Compound; Space group; Theory; Result
SrAl₂Te₄; No. 97; r2SCAN+rVV10 and r2SCAN; "largest longitudinal e 0.00 C/m²; largest longitudinal d 0.0 pC/N; largest shear d 3.6 pC/N; size of hydrostatic d 0.0 pC/N; largest longitudinal g 0.0 mV m/N; largest thickness coupling k2 0.0 %"
Al₅As₃Se₃; No. 25; r²SCAN; "largest longitudinal e 0.15 C/m²; largest longitudinal d 2.1 pC/N; largest shear d 5.2 pC/N; size of hydrostatic d 0.6 pC/N; largest longitudinal g 26.9 mV m/N; largest thickness coupling k2 0.3 %"
TlV3O6(SeO3)2; P63; r²SCAN; "largest longitudinal e 0.24 C/m²; largest longitudinal d 6.7 pC/N; largest shear d 5.0 pC/N; size of hydrostatic d 7.9 pC/N; largest longitudinal g 84.2 mV m/N; largest shear thickness coupling k2 0.6 %"
AgGaGeS4; I-4; r²SCAN; "largest longitudinal e 0.21 C/m²; largest longitudinal d 4.2 pC/N; largest shear d 8.6 pC/N; size of hydrostatic d 0.0 pC/N; largest longitudinal g 54.5 mV m/N; largest thickness coupling k2 0.8 %"
SmBS3; Pna21; r²SCAN; "largest longitudinal e 0.34 C/m²; largest longitudinal d 3.6 pC/N; largest shear d 8.5 pC/N; size of hydrostatic d 2.3 pC/N; largest longitudinal g 32.5 mV m/N; largest thickness coupling k2 1.0 %"
Ag₂CdSiTe₃S; No. 8; r2SCAN+rVV10 and r2SCAN; "largest longitudinal e 0.25 C/m²; largest longitudinal d 6.0 pC/N; largest shear d 9.4 pC/N; size of hydrostatic d 0.9 pC/N; largest longitudinal g 60.3 mV m/N; largest thickness coupling k2 0.9 %"
CuAlCl4; P-42c; r²SCAN; "largest longitudinal e 0.10 C/m²; largest longitudinal d 5.2 pC/N; largest shear d 14.0 pC/N; size of hydrostatic d 0.0 pC/N; largest longitudinal g 129 mV m/N; largest thickness coupling k2 0.8 %"
Cu₃NbSe₃S; No. 160; r²SCAN; "largest longitudinal e 0.16 C/m²; largest longitudinal d 3.8 pC/N; largest shear d 5.8 pC/N; size of hydrostatic d 0.6 pC/N; largest longitudinal g 60.7 mV m/N; largest thickness coupling k2 0.7 %"
Sr₇CaPd₂O₁₂; No. 155; r²SCAN; "largest longitudinal e 0.02 C/m²; largest longitudinal d 0.2 pC/N; largest shear d 0.3 pC/N; size of hydrostatic d 0.0 pC/N; largest longitudinal g 1.2 mV m/N; largest thickness coupling k2 0.0 %"
GaAlP₂; No. 160; r²SCAN; "largest longitudinal e 0.08 C/m²; largest longitudinal d 0.6 pC/N; largest shear d 1.0 pC/N; size of hydrostatic d 0.0 pC/N; largest longitudinal g 6.4 mV m/N; largest thickness coupling k2 0.0 %"
AgBS2; P21; r²SCAN; "largest longitudinal e 0.35 C/m²; largest longitudinal d 10.5 pC/N; largest shear d 20.6 pC/N; size of hydrostatic d 5.7 pC/N; largest longitudinal g 149 mV m/N; largest thickness coupling k2 3.6 %"
LaY2ScSe6; R3; r2SCAN+rVV10 and r2SCAN; "largest longitudinal e 0.21 C/m²; largest longitudinal d 4.8 pC/N; largest shear d 9.5 pC/N; size of hydrostatic d 2.3 pC/N; largest longitudinal g 30.7 mV m/N; largest thickness coupling k2 0.4 %"
MgV₄O₈; No. 6; r2SCAN+U and HSE06; "largest longitudinal e 1.10 C/m²; largest longitudinal d 7.1 pC/N; largest shear d 14.0 pC/N; size of hydrostatic d 1.3 pC/N; largest longitudinal g 30.6 mV m/N; largest thickness coupling k2 1.4 %"
AgIn₅Te₄Se₄; No. 111; r2SCAN+rVV10 and r2SCAN; "largest longitudinal e 0.20 C/m²; largest longitudinal d 5.1 pC/N; largest shear d 9.5 pC/N; size of hydrostatic d 0.0 pC/N; largest longitudinal g 46.2 mV m/N; largest thickness coupling k2 0.6 %"
Pb₃ZrTi₂O₉; No. 8; r²SCAN; "largest longitudinal e 7.57 C/m²; largest longitudinal g 214 mV m/N; largest thickness coupling k2 49.1 %; largest shear thickness coupling k2 62.8 %"
MgGe(SO₄)₃; No. 161; r²SCAN; "largest longitudinal e 0.20 C/m²; largest longitudinal d 3.0 pC/N; largest shear d 5.6 pC/N; size of hydrostatic d 0.3 pC/N; largest longitudinal g 53.2 mV m/N; largest thickness coupling k2 0.7 %"